Simulation summary

r²SCAN predicts that TaW2VP4 (C2, #5) has a calculated energy band gap of 0.00 eV.